Computed values

unsupported (011) nanosheet comprising 8 cationic layers of orthorhombic Pca21-HfO₂, polar axis c, with 2 × (OH⁻ added on the positive face and H⁺ added on the negative face) per 37 Å² cell by HSE06 on r²SCAN+rVV10 geometries (remark: not checked against measurements; includes the effect of the field from its faces' net charge; it may have no barrier to the lower form; rough, as the bare film leaves this phase; only metastable) -> energy change from the bare film (per pair of charges put on the faces, taking up H2O, negative if favorable) -0.430 eV
unsupported (001) nanosheet comprising 3 cationic layers of orthorhombic Pca21-ZrO₂, polar axis c, 1×2 cell, with 1 × (O²⁻ added on the positive face and O²⁻ taken off on the negative face) per 53 Å² cell by LDA on r²SCAN+rVV10 geometries (remark: not checked against measurements; it may have no barrier to the lower form; rough, as the bare film leaves this phase; only metastable) -> energy change from the bare film (per pair of charges put on the faces, negative if favorable) 2.317 eV